DFT results

With DD-r2SCANH with spin-orbit coupling, we obtain for orthorhombic TlSn4SbO12 in No. 18 a theoretical band gap of 3.21 eV.
Calculations on rhombohedral Ba6WO6(O2)3 in No. 148 with HSE06 yield a theoretical band gap of 4.06 eV.
Calculations on rhombohedral CdZnGe2O6 in No. 148 with HSE06 yield a theoretical band gap of 3.85 eV.
With r2SCAN+rVV10, we obtain for trigonal Bi2SnTe2 in No. 164 a theoretical band gap of 0.00 eV.